Relaxed structures from a DFT study of an ordered monolayer of the carboxylic acid C7H5F9O2 (R-COOH → RCOO* + H*, R = 1H,1H,2H,2H-perfluorohexyl, H* on a surface anion) on bare α-Al2O3(0001)

They can include metastable forms, forms that only their symmetry keeps from distorting, and reference structures, such as a clean host or a free molecule. Many lattices were held, and may come from another functional. Learned potentials proposed many of the starting structures, and made any amorphous part.

A slab (24 Al, 14 C, 18 F, 10 H and 40 O atoms), relaxed in rev-vdW-DF2 with the first 15 atoms held:
106
Lattice="1.7966 12.4468 0 -4.4914 1.5559 0 0 0 36" pbc="T T F"
Al -4.49 1.556 1
Al -0.897 4.668 1
Al -1.796 9.335 1
O -1.574 0.59 1.137
O -3.192 2.625 1.137
O -0.621 3.009 1.137
O -2.472 5.258 1.137
O 0.401 5.737 1.137
O -1.519 7.677 1.137
O 1.121 8.369 1.137
O -0.498 10.404 1.137
O -2.417 12.344 1.137
Al -3.592 4.149 2.002
Al 0.001 7.261 2.002
Al -0.897 11.929 2.002
Al -1.795 2.07 2.314
Al -2.694 6.739 2.291
Al 0.898 9.86 2.294
O -0.21 1.619 3.322
O -2.196 3.667 3.322
O -3.865 5.605 3.318
O -1.117 6.276 3.286
O -3.099 8.326 3.28
O -0.295 8.712 3.27
O -2.017 10.973 3.287
O 0.509 11.456 3.306
O -1.178 13.382 3.312
Al -1.809 9.349 4.144
Al -0.897 4.664 4.202
Al -2.687 13.997 4.218
Al -0.01 7.277 4.595
Al -0.894 11.927 4.65
Al -3.581 4.131 4.663
O -1.538 7.845 5.445
O -3.184 9.791 5.435
O -0.66 10.264 5.445
O -1.405 0.49 5.546
O -0.602 3.244 5.508
O -2.262 5.179 5.55
O 0.142 5.668 5.522
O -2.407 12.572 5.55
O -3.358 2.491 5.563
Al -2.796 6.777 6.311
Al -1.733 2.112 6.481
Al 0.898 9.826 6.461
Al -1.75 9.267 6.697
Al 1.738 12.42 6.849
Al -0.865 4.677 6.887
O -2.226 10.777 7.525
O -3.753 5.779 7.622
O -2.82 8.115 7.605
O -0.259 8.871 7.602
O -0.381 1.534 7.685
O -2.026 3.553 7.673
O 0.614 11.306 7.723
O -1.225 13.443 7.916
Al -3.592 4.147 8.227
O -0.959 6.21 8.173
Al 0.402 7.471 8.344
Al -0.98 11.652 8.303
H -1.839 6.508 8.503
H -2.931 1.537 8.78
O 1.161 8.141 9.905
O -3.357 4.246 10.026
O -1.571 11.176 10.01
O -2.724 2.091 10.275
C -2.634 10.611 10.468
C -2.703 3.288 10.633
H -0.809 3.82 11.3
H -2.397 5.806 11.743
H 1.67 11.628 11.68
C -1.805 3.705 11.772
H 0.311 9.47 11.861
C -3.078 11.019 11.851
H -1.394 12.329 12.282
C -2.491 12.351 12.322
H -1.72 2.869 12.479
C -2.216 5.002 12.472
H -2.781 10.199 12.533
F 0.029 5.758 12.703
H -3.14 4.86 13.053
C -1.121 5.444 13.419
F -1.653 7.747 13.428
F -0.083 0.995 13.662
C 1.568 11.076 13.744
F 0.19 11.223 13.798
F -2.736 1.43 14.17
F -0.798 4.406 14.27
C -1.48 6.684 14.29
C -4.091 1.469 14.365
F -2.606 11.57 14.563
F 0.719 7.433 14.768
F -2.662 6.416 14.918
C -0.458 7.112 15.386
F -1.09 9.434 15.524
F 0.341 2.537 15.822
C -4.345 1.691 15.894
F 0.599 12.616 16.118
F -0.259 6.07 16.244
C -0.85 8.339 16.274
C -3.731 2.999 16.494
F -2.381 2.959 16.453
F -2.016 13.1 16.599
F -1.94 8.065 17.023
F 0.186 8.605 17.104
F -4.123 3.106 17.783

A slab (24 Al, 14 C, 18 F, 10 H and 40 O atoms), relaxed in rev-vdW-DF2 with the first 15 atoms held:
106
Lattice="1.7966 12.4468 0 -4.4914 1.5559 0 0 0 36" pbc="T T F"
Al -4.49 1.556 1
Al -0.897 4.668 1
Al -1.796 9.335 1
O -1.574 0.59 1.137
O -3.192 2.625 1.137
O -0.621 3.009 1.137
O -2.472 5.258 1.137
O 0.401 5.737 1.137
O -1.519 7.677 1.137
O 1.121 8.369 1.137
O -0.498 10.404 1.137
O -2.417 12.344 1.137
Al -3.592 4.149 2.002
Al 0.001 7.261 2.002
Al -0.897 11.929 2.002
Al -1.796 2.072 2.293
Al -2.695 6.749 2.293
Al 0.9 9.85 2.315
O -0.218 1.608 3.288
O -2.202 3.659 3.279
O -3.888 5.6 3.269
O -1.119 6.305 3.285
O -3.084 8.345 3.305
O -0.28 8.715 3.31
O -2.005 10.956 3.323
O 0.501 11.446 3.324
O -1.17 13.384 3.321
Al -0.912 4.682 4.142
Al -1.788 9.331 4.215
Al -2.693 13.999 4.208
Al -3.605 4.165 4.595
Al 0.006 7.261 4.647
Al -0.885 11.912 4.666
O -0.641 3.179 5.444
O -2.287 5.125 5.433
O 0.237 5.598 5.441
O -3.45 2.558 5.524
O -1.508 7.905 5.545
O -3.202 9.827 5.541
O -2.398 12.581 5.515
O -1.362 0.51 5.553
O -0.658 10.27 5.565
Al -1.897 2.11 6.313
Al -2.696 6.717 6.456
Al 0.964 9.895 6.49
Al -0.852 4.603 6.694
Al -1.855 9.308 6.839
Al -4.456 1.569 6.901
O -1.331 6.112 7.523
O -2.845 1.116 7.623
O -1.92 3.454 7.608
O -3.854 5.767 7.599
O -2.978 8.197 7.71
O -2.175 10.866 7.671
O 0.669 11.338 7.699
O -0.331 8.77 7.933
O -0.06 1.554 8.164
Al -0.902 11.931 8.233
Al -3.189 4.367 8.34
Al -0.077 6.972 8.304
H -0.938 1.855 8.497
H -0.335 9.298 8.801
O -2.452 5.06 9.906
O -0.614 6.446 10.007
O -1.065 11.971 10.035
O -0.661 9.774 10.378
C -1.688 5.907 10.477
C -1.132 10.878 10.736
H -2.439 7.414 11.697
H -2.957 10.712 11.725
C -2.058 6.388 11.861
H -3.948 5.302 11.971
C -1.929 10.999 12.021
F -2.112 3.448 12.286
H -1.971 12.053 12.325
H -1.134 6.515 12.444
C -3.112 5.59 12.625
H -0.978 9.178 12.716
C -1.411 10.095 13.143
C -2.545 4.334 13.257
F -0.199 1.806 13.429
H -3.519 6.211 13.436
F 1.028 7.373 13.399
H -0.623 10.598 13.723
F -2.898 1.346 13.839
F -1.442 4.646 14.034
C -2.519 9.693 14.086
C -3.569 3.607 14.18
F 1.306 9.246 14.566
C -3.146 2.257 14.831
F -1.354 7.775 14.811
F 0.958 12.175 15.136
F -3.877 4.477 15.192
C -2.031 8.863 15.31
F -2.015 2.456 15.564
F 0.535 5.942 15.62
C -4.185 1.588 15.792
F -1.165 9.654 16.012
C -3.102 8.32 16.301
F -1.846 12.885 16.258
F 0.017 0.825 16.842
F 0.697 7.82 16.818
F -1.932 6.377 17.109
C -2.575 7.491 17.519
F -3.642 7.119 18.265
F -1.748 8.226 18.292

A slab (24 Al, 14 C, 18 F, 10 H and 40 O atoms), relaxed in rev-vdW-DF2 with the first 15 atoms held:
106
Lattice="2.6948 7.7793 0 -5.3896 6.2234 0 0 0 36" pbc="T T F"
Al -0.897 4.668 1
Al -5.389 6.224 1
Al -1.796 9.335 1
O -0.621 3.009 1.137
O -2.472 5.258 1.137
O 0.401 5.737 1.137
O -4.091 7.293 1.137
O -1.519 7.677 1.137
O 1.121 8.369 1.137
O -3.37 9.925 1.137
O -0.498 10.404 1.137
O -2.417 12.344 1.137
Al 0.899 2.594 2.002
Al -3.592 4.149 2.002
Al 0.001 7.261 2.002
Al -2.694 6.744 2.3
Al 0.898 9.853 2.3
Al -3.591 11.409 2.298
O -0.221 1.629 3.294
O -2.189 3.67 3.308
O 0.613 4.05 3.308
O -3.873 5.6 3.297
O -1.11 6.286 3.308
O 1.396 6.771 3.306
O -3.091 8.34 3.296
O -0.283 8.711 3.296
O -2.011 10.955 3.295
Al -0.896 4.67 4.187
Al 2.689 7.783 4.18
Al -1.792 9.337 4.19
Al 0.891 2.599 4.629
Al -3.584 4.139 4.626
Al 0.008 7.261 4.646
O -0.61 3.224 5.544
O -2.275 5.167 5.52
O -4.294 7.182 5.466
O -1.527 7.869 5.495
O 1.31 8.26 5.492
O -3.199 9.818 5.505
O -0.675 10.296 5.504
O -2.406 12.552 5.492
O 0.206 5.618 5.569
Al -2.757 6.776 6.389
Al 0.899 9.832 6.526
Al -3.548 11.418 6.453
Al -0.905 4.628 6.778
Al 2.686 7.763 6.787
Al -1.801 9.301 6.799
O -3.818 5.789 7.64
O -2.929 8.173 7.642
O -0.268 8.894 7.642
O -0.394 1.499 7.675
O -2.032 3.586 7.71
O 1.561 6.632 7.657
O -2.215 10.835 7.659
O 0.636 4.169 7.793
O -1.199 6.202 7.807
Al -0.939 11.902 8.053
Al 0.15 7.372 8.34
Al -4.464 8.636 8.307
H -1.847 6.133 8.542
H 0.883 4.64 8.672
H -0.113 9.762 9.716
F -1.098 12.069 9.973
O -0.104 7.267 10.08
O -4.513 8.742 10.101
O 1.28 4.729 10.287
H -1.436 1.84 10.803
C 1.072 3.617 10.806
C 0.157 9.553 10.762
F -1.786 4.519 10.957
C -0.237 8.119 11.085
C -3.057 4.169 11.266
F -3.229 6.509 11.642
C -0.496 10.535 11.732
H -1.57 10.32 11.855
F -2.373 13.084 11.884
C -3.718 5.323 12.094
O -0.639 7.786 12.195
C 1.033 3.409 12.304
H 0.211 2.708 12.523
H -3.436 9.085 12.577
H -0.046 10.453 12.734
H -0.004 5.263 12.832
H 1.74 5.372 12.94
C 0.894 4.699 13.119
C -3.445 5.183 13.621
F -2.127 4.872 13.784
F -1.491 11.917 14.09
F -5.003 6.903 14.176
F -2.858 7.408 14.241
C -3.763 6.444 14.482
C 0.853 4.392 14.603
F -0.145 3.469 14.886
F -0.3 6.465 14.958
F -3.349 10.033 15.007
C 0.617 5.632 15.532
F 1.795 6.325 15.635
F -3.723 6.117 15.786
F -1.199 4.947 16.916
C 0.121 5.292 16.975
F 0.835 4.239 17.471
F -0.327 7.59 17.512
C 0.247 6.466 18
F 1.539 6.723 18.294
F -0.389 6.117 19.142

A slab (16 Al, 7 C, 9 F, 5 H and 26 O atoms), relaxed in rev-vdW-DF2 with the first 10 atoms held:
63
Lattice="2.6948 7.7793 0 -4.4914 1.5559 0 0 0 36" pbc="T T F"
Al -4.49 1.556 1
Al -0.897 4.668 1
O -1.574 0.59 1.137
O -3.192 2.625 1.137
O -0.621 3.009 1.137
O -2.472 5.258 1.137
O 0.401 5.737 1.137
O -1.519 7.677 1.137
Al -3.592 4.149 2.002
Al 0.001 7.261 2.002
Al -1.797 2.074 2.302
Al -2.694 6.742 2.302
O -0.217 1.628 3.301
O -2.19 3.667 3.309
O 0.612 4.04 3.301
O -1.115 6.283 3.301
O 1.398 6.779 3.297
O -0.284 8.716 3.286
Al -4.485 1.561 4.184
Al -0.897 4.664 4.188
Al 0.885 2.587 4.639
Al 0.012 7.259 4.63
O -1.393 0.496 5.489
O -3.379 2.522 5.514
O -2.322 5.158 5.519
O 0.211 5.6 5.508
O -1.517 7.896 5.463
O -0.611 3.227 5.568
Al -2.656 6.788 6.425
Al -1.826 2.052 6.528
Al -0.951 4.681 6.784
Al 2.661 7.764 6.777
O -1.321 6.208 7.638
O 1.494 6.647 7.597
O -3.015 1.117 7.679
O -0.43 1.503 7.697
O -2.033 3.557 7.701
O 0.58 4.212 7.853
Al -3.604 4.04 8.128
Al -0.041 7.257 8.183
H 0.78 4.738 8.724
H -4.021 1.503 9.632
O 0.195 7.191 9.996
O 1.249 5.202 10.131
H -0.837 0.996 10.175
F -3.571 4.091 10.165
C 0.003 0.388 10.53
C 1.108 6.387 10.476
F -2.185 2.49 10.864
C -3.464 2.899 11.044
C 2.112 7.052 11.413
H -1.624 7.876 11.726
F -1.693 4.838 12.14
H 1.59 7.466 12.291
C -3.59 3.403 12.514
F 0.865 4.221 12.692
F -0.414 2.036 12.81
C -2.812 4.708 12.908
F -3.134 2.359 13.286
C -2.372 4.775 14.408
F -1.366 3.92 14.671
F -1.945 6.033 14.672
F -3.412 4.488 15.223

A slab (16 Al, 7 C, 9 F, 5 H and 26 O atoms), relaxed in rev-vdW-DF2 with the first 10 atoms held:
63
Lattice="2.6948 7.7793 0 -4.4914 1.5559 0 0 0 36" pbc="T T F"
Al -4.49 1.556 1
Al -0.897 4.668 1
O -1.574 0.59 1.137
O -3.192 2.625 1.137
O -0.621 3.009 1.137
O -2.472 5.258 1.137
O 0.401 5.737 1.137
O -1.519 7.677 1.137
Al -3.592 4.149 2.002
Al 0.001 7.261 2.002
Al -1.794 2.076 2.3
Al -2.694 6.74 2.302
O -0.218 1.618 3.296
O -2.196 3.666 3.299
O 0.612 4.049 3.299
O -1.109 6.29 3.297
O 1.403 6.781 3.305
O -0.279 8.712 3.306
Al -4.489 1.558 4.184
Al -0.902 4.669 4.197
Al -3.588 4.159 4.632
Al 0.005 7.252 4.622
O -1.392 0.489 5.531
O -3.403 2.52 5.513
O -0.621 3.203 5.495
O -2.273 5.149 5.49
O 0.23 5.637 5.526
O -1.508 7.872 5.521
Al -1.824 2.108 6.453
Al -2.692 6.702 6.524
Al -0.882 4.629 6.803
Al -1.773 9.307 6.774
O -2.027 3.533 7.638
O -2.937 1.127 7.675
O -0.355 1.545 7.744
O 0.642 4.212 7.662
O -1.299 6.153 7.704
O 1.603 6.678 7.699
Al 0.002 7.227 7.875
Al -3.473 4.207 8.292
H -0.826 1.371 8.648
O -3.563 3.917 10.061
O -0.967 1.145 10.214
C 0.114 1.559 10.695
H -3.522 1.597 11.84
H -2.062 3.739 11.945
C -3.91 2.613 12.043
F 0.35 3.837 12.565
H -0.291 0.92 12.699
C -2.794 3.426 12.701
F -1.495 6.026 12.833
C -3.329 4.653 13.407
H -2.271 2.822 13.458
C -2.208 5.604 13.927
F 1.09 6.104 13.909
F -0.686 8.22 14.254
F 0.379 2.714 14.482
F -1.393 4.866 14.743
C -2.637 6.871 14.724
C -1.485 7.785 15.26
F 1.13 4.939 15.816
F 2.446 7.314 15.845
F -0.731 7.146 16.174

A slab (16 Al, 7 C, 9 F, 5 H and 26 O atoms), relaxed in rev-vdW-DF2 with the first 10 atoms held:
63
Lattice="2.6948 7.7793 0 -4.4914 1.5559 0 0 0 36" pbc="T T F"
Al -4.49 1.556 1
Al -0.897 4.668 1
O -1.574 0.59 1.137
O -3.192 2.625 1.137
O -0.621 3.009 1.137
O -2.472 5.258 1.137
O 0.401 5.737 1.137
O -1.519 7.677 1.137
Al -3.592 4.149 2.002
Al 0.001 7.261 2.002
Al -1.796 2.074 2.303
Al -2.693 6.741 2.3
O -0.21 1.622 3.297
O -2.194 3.669 3.305
O 0.619 4.046 3.31
O -1.115 6.284 3.291
O 1.398 6.777 3.3
O -0.284 8.715 3.293
Al -4.49 1.558 4.188
Al -0.901 4.667 4.185
Al -3.593 4.135 4.642
Al 0.012 7.274 4.626
O -1.37 0.486 5.487
O -3.353 2.506 5.521
O -0.623 3.208 5.515
O -2.282 5.161 5.53
O 0.172 5.639 5.516
O -1.511 7.865 5.483
Al 1.753 5.217 6.397
Al -1.782 2.036 6.534
Al -0.888 4.622 6.791
Al -1.756 9.304 6.78
O 0.669 4.227 7.638
O 1.588 6.632 7.578
O -2.947 1.069 7.693
O -0.373 1.496 7.696
O -2.01 3.559 7.715
O -1.239 6.202 7.835
Al -3.591 4.136 8.068
Al 0.169 7.276 8.305
H -1.886 6.215 8.595
H -3.807 1.717 9.654
O -2.652 6.859 10.134
O 0.483 7.125 10.073
H -0.666 1.142 10.243
F -3.46 4.299 10.159
C 1.526 6.431 10.515
C -4.273 2.135 10.567
F -1.989 2.77 10.853
C -3.282 3.145 11.047
C 2.425 7.215 11.466
H -1.251 8.123 11.809
F -1.519 5.078 12.194
H 1.846 7.597 12.322
C -3.412 3.636 12.52
F 1.017 4.451 12.685
F -0.241 2.243 12.818
C -2.656 4.946 12.929
F -2.936 2.596 13.286
C -2.256 5.019 14.44
F -1.227 4.195 14.718
F -1.873 6.288 14.724
F -3.301 4.693 15.233

A slab (16 Al, 7 C, 9 F, 5 H and 26 O atoms), relaxed in rev-vdW-DF2 with the first 10 atoms held:
63
Lattice="2.6948 7.7793 0 -4.4914 1.5559 0 0 0 36" pbc="T T F"
Al -4.49 1.556 1
Al -0.897 4.668 1
O -1.574 0.59 1.137
O -3.192 2.625 1.137
O -0.621 3.009 1.137
O -2.472 5.258 1.137
O 0.401 5.737 1.137
O -1.519 7.677 1.137
Al -3.592 4.149 2.002
Al 0.001 7.261 2.002
Al -1.794 2.071 2.304
Al 1.796 5.189 2.299
O -0.21 1.616 3.306
O -2.198 3.659 3.292
O 0.614 4.045 3.29
O -1.114 6.297 3.286
O 1.405 6.786 3.305
O -0.281 8.717 3.312
Al -0.907 4.669 4.145
Al 0.002 0.007 4.216
Al 0.017 7.281 4.628
Al -3.586 4.13 4.653
O -1.377 0.484 5.533
O -0.629 3.188 5.485
O -2.272 5.146 5.472
O 0.225 5.629 5.476
O -1.504 7.885 5.516
O -3.378 2.515 5.559
Al 1.798 5.219 6.393
Al -1.819 2.076 6.544
Al -0.806 4.562 6.69
Al -4.469 1.564 6.853
O -1.332 6.094 7.636
O -2.949 1.059 7.722
O -0.361 1.575 7.716
O -1.964 3.581 7.733
O 0.659 4.305 7.659
O 1.571 6.673 7.72
Al -0.03 7.172 8.168
Al -2.602 4.999 8.45
H -0.796 1.572 8.585
O -0.487 6.986 9.99
O -2.253 5.55 10.159
C -1.562 6.57 10.537
H 2.146 7.695 10.802
H -3.433 1.235 11.525
C -2.073 7.307 11.745
C -1.809 8.812 11.659
H 1.349 5.531 11.847
F -1.067 2.212 11.919
F -3.45 3.526 12.55
H -1.567 6.885 12.63
C -0.255 1.705 12.907
C 2.216 7.938 12.924
F -0.702 4.593 13.086
F 0.853 7.735 13.115
F -1.651 8.96 14.027
C -0.545 2.468 14.239
C -0.215 3.999 14.208
F 1.122 4.195 14.248
F -1.864 2.328 14.545
F 0.199 1.943 15.254
F -0.771 4.593 15.283

A slab (40 Al, 14 C, 18 F, 10 H and 64 O atoms), relaxed in rev-vdW-DF2 with the first 25 atoms held:
146
Lattice="-9.881 7.7793 0 -2.6948 -7.7793 0 0 0 36" pbc="T T F"
Al -2.694 -7.779 1
Al -3.592 -3.111 1
Al -8.084 -1.556 1
Al -4.49 1.556 1
Al -8.982 3.112 1
O -5.887 -5.154 1.137
O -3.316 -4.77 1.137
O -7.807 -3.214 1.137
O -5.167 -2.522 1.137
O -2.294 -2.043 1.137
O -9.658 -0.966 1.137
O -6.786 -0.487 1.137
O -4.214 -0.102 1.137
O -1.574 0.59 1.137
O -11.277 1.069 1.137
O -8.705 1.453 1.137
O -6.065 2.146 1.137
O -10.557 3.702 1.137
O -7.684 4.181 1.137
O -9.604 6.121 1.137
Al -1.796 -5.186 2.002
Al -6.287 -3.63 2.002
Al -2.694 -0.518 2.002
Al -7.185 1.038 2.002
Al -8.084 5.705 2.002
Al -4.492 -5.698 2.295
Al -5.4 -1.039 2.309
Al -9.869 0.519 2.301
Al -6.291 3.636 2.307
Al -10.773 5.176 2.3
O -2.937 -6.157 3.302
O -4.894 -4.125 3.302
O -2.097 -3.717 3.322
O -6.57 -2.18 3.308
O -3.804 -1.501 3.316
O -1.297 -0.99 3.296
O -11.047 -0.622 3.266
O -8.284 0.064 3.298
O -5.755 0.543 3.325
O -2.999 0.924 3.302
O -10.28 2.126 3.296
O -7.458 2.482 3.299
O -4.712 3.19 3.296
O -9.196 4.724 3.292
O -6.679 5.225 3.299
Al -3.637 -3.132 4.223
Al -8.077 -1.553 4.229
Al -12.524 -0.003 4.153
Al -4.503 1.602 4.19
Al -8.963 3.106 4.206
Al -2.702 -0.531 4.517
Al -11.671 2.605 4.641
Al -8.041 5.692 4.635
Al -6.322 -3.621 4.676
Al -7.185 1.018 4.655
O -11.502 0.968 5.444
O -9.601 6.347 5.414
O -3.293 -4.533 5.545
O -7.843 -3.01 5.536
O -4.987 -2.646 5.509
O -9.459 -1.058 5.486
O -6.957 -0.606 5.539
O -8.715 1.667 5.501
O -5.872 2.013 5.512
O -3.393 2.478 5.493
O -10.39 3.615 5.519
O -7.877 4.069 5.521
O -2.46 -2.12 5.616
O -1.509 0.437 5.57
O -4.082 0.005 5.687
Al -10.644 5.214 6.404
Al -4.501 -5.665 6.476
Al -9.883 0.525 6.474
Al -5.449 -1.118 6.625
Al -6.32 3.668 6.604
Al -0.02 -0.011 6.753
Al -4.565 1.596 6.82
Al -8.998 3.119 6.835
Al -3.653 -3.202 6.884
Al -8.133 -1.572 6.865
Al -2.746 -0.605 7.123
O -11.065 -0.411 7.514
O -3.157 -6.274 7.598
O -4.83 -4.279 7.636
O -1.163 -1.184 7.6
O -6.616 -2.026 7.735
O -3.984 -1.667 7.72
O -8.501 -0.016 7.722
O -5.624 0.43 7.691
O -2.994 1.079 7.717
O -10.136 2.005 7.652
O -7.485 2.672 7.71
O -4.903 3.101 7.708
O -9.4 4.667 7.696
O -6.628 5.158 7.741
O -2.166 -3.778 8.05
Al -7.182 1.023 8.063
Al -8.177 5.806 8.235
Al -6.317 -3.642 8.303
Al -11.684 2.199 8.372
H -1.857 -3.057 8.641
H -2.821 1.389 8.687
O -11.503 1.112 9.903
O -8.459 6.632 9.913
H -9.161 2.15 10.029
O -6.083 -3.798 10.097
F -6.866 1.126 10.094
C -10.828 0.058 10.187
O -2.652 1.829 10.157
H -8.824 -0.481 10.481
C -5.635 -4.861 10.698
F -2.852 -3.482 10.895
C -9.543 0.208 10.955
C -9.016 1.638 10.997
F -7.579 3.985 10.973
F -5.606 3.002 11.173
C -7.547 1.62 11.275
C -6.887 2.99 11.613
F -2.027 -0.891 11.654
H -9.524 2.243 11.765
F -10.193 5.489 11.774
H -9.713 -0.183 11.971
F -4.281 -2.28 12.112
C -5.48 -4.743 12.207
C -3.377 -3.313 12.174
F -7.187 0.724 12.241
H -3.409 -5.438 12.282
C -1.315 -1.696 12.485
H -6.064 -3.891 12.574
C -4.02 -4.602 12.656
H -3.179 2.11 12.651
F -8.152 -2.546 12.855
F -12.272 -0.013 12.977
C -2.217 -2.829 13.086
C -6.866 3.306 13.147
F -7.6 5.592 13.183
F -1.406 -3.901 13.381
C -6.559 4.795 13.506
C -0.66 -0.772 13.561
F -5.909 2.542 13.745
F -8.085 2.999 13.694
H -3.979 -4.622 13.756
F -1.576 0.065 14.1
F -2.766 -2.393 14.267
F -9.974 6.282 14.552
F -6.345 4.89 14.837

A slab (40 Al, 14 C, 18 F, 10 H and 64 O atoms), relaxed in rev-vdW-DF2 with the first 25 atoms held:
146
Lattice="-9.881 7.7793 0 -2.6948 -7.7793 0 0 0 36" pbc="T T F"
Al -2.694 -7.779 1
Al -3.592 -3.111 1
Al -8.084 -1.556 1
Al -4.49 1.556 1
Al -8.982 3.112 1
O -5.887 -5.154 1.137
O -3.316 -4.77 1.137
O -7.807 -3.214 1.137
O -5.167 -2.522 1.137
O -2.294 -2.043 1.137
O -9.658 -0.966 1.137
O -6.786 -0.487 1.137
O -4.214 -0.102 1.137
O -1.574 0.59 1.137
O -11.277 1.069 1.137
O -8.705 1.453 1.137
O -6.065 2.146 1.137
O -10.557 3.702 1.137
O -7.684 4.181 1.137
O -9.604 6.121 1.137
Al -1.796 -5.186 2.002
Al -6.287 -3.63 2.002
Al -2.694 -0.518 2.002
Al -7.185 1.038 2.002
Al -8.084 5.705 2.002
Al -4.481 -5.713 2.302
Al -5.382 -1.033 2.301
Al -9.888 0.526 2.306
Al -6.302 3.632 2.303
Al -10.773 5.181 2.304
O -2.91 -6.165 3.281
O -4.888 -4.087 3.312
O -2.064 -3.738 3.288
O -6.587 -2.17 3.312
O -3.83 -1.51 3.337
O -1.311 -1.007 3.286
O -11.056 -0.638 3.287
O -8.3 0.082 3.3
O -5.799 0.549 3.296
O -3.002 0.959 3.303
O -10.272 2.113 3.296
O -7.464 2.488 3.309
O -4.704 3.183 3.308
O -9.187 4.724 3.286
O -6.645 5.218 3.32
Al -3.524 -3.146 4.231
Al -8.096 -1.493 4.192
Al -4.528 1.54 4.179
Al -8.993 3.113 4.218
Al -9.883 7.769 4.186
Al -6.282 -3.604 4.491
Al -8.095 5.701 4.637
Al -2.683 -0.541 4.653
Al -7.207 1.05 4.673
Al -11.664 2.558 4.668
O -1.397 0.481 5.439
O -3.321 -4.548 5.475
O -2.52 -2.175 5.542
O -9.445 -1.099 5.503
O -6.96 -0.615 5.533
O -4.224 0.135 5.482
O -11.427 0.909 5.469
O -8.726 1.652 5.532
O -5.861 2.053 5.506
O -10.374 3.583 5.526
O -7.865 4.073 5.484
O -9.618 6.295 5.483
O -6.081 -5.111 5.612
O -7.669 -3.075 5.687
O -5.113 -2.642 5.668
Al -4.426 -5.724 6.496
Al -5.317 -0.959 6.541
Al -6.385 3.622 6.498
Al -9.904 0.53 6.584
Al -10.772 5.135 6.581
Al -8.137 -1.498 6.815
Al -4.52 1.493 6.808
Al -9.87 7.711 6.755
Al -9.035 3.069 6.857
Al -6.214 -3.677 6.999
Al -3.505 -3.084 6.955
O -3.064 -6.292 7.505
O -1.133 -1.149 7.624
O -2.977 1.146 7.584
O -7.456 2.671 7.644
O -4.707 -4.209 7.685
O -6.536 -2.03 7.745
O -11.05 -0.476 7.677
O -8.46 -0.022 7.732
O -5.681 0.454 7.697
O -4.857 3.096 7.704
O -9.352 4.617 7.709
O -6.501 5.105 7.668
O -2.034 -3.64 7.78
O -3.896 -1.481 7.774
O -10.163 1.984 7.756
Al -8.069 5.67 8.101
Al -1.882 -5.319 8.293
Al -2.542 -0.385 8.26
Al -7.227 1.072 8.276
H -6.308 -1.846 8.677
H -5.175 3.067 8.682
O -1.706 0.44 9.797
O -2.688 -5.833 9.942
H -5.686 -5.05 9.98
C -3.924 -6.194 10.087
H -3.75 -3.431 10.098
O -7.199 1.342 10.076
O -5.679 3.029 10.132
F -7.707 5.471 10.107
C -6.628 2.376 10.618
C -4.868 -5.185 10.706
F -5.806 -2.147 10.761
C -4.153 -3.877 11.021
F -10.304 0.309 10.991
F -9.309 4.241 11.076
F -9.891 6.73 11.24
C -8.254 5.034 11.391
H -5.314 -5.638 11.606
F -3.062 -1.46 11.64
H -3.295 -4.078 11.683
C -5.012 -2.832 11.685
F -4.848 0.379 11.739
H -6.208 4.742 11.92
C -7.174 2.79 11.973
C -8.853 6.33 12.016
H -8.165 2.346 12.123
C -10.58 -0.236 12.199
C -7.185 4.308 12.182
C -4.134 -1.779 12.431
F -5.885 -3.367 12.613
H -6.504 2.361 12.734
F -9.402 -0.672 12.76
C -4.824 -0.439 12.831
F -2.572 -6.649 12.895
F -10.448 2.023 12.961
C -11.149 0.879 13.147
F -6.11 -0.664 13.238
H -7.371 4.527 13.245
F -9.342 5.977 13.256
F -3.65 -2.378 13.571
F -2.773 0.434 13.729
C -4.099 0.336 13.981
F -4.61 1.592 14.059
F -11.025 0.51 14.441
F -4.279 -0.268 15.172
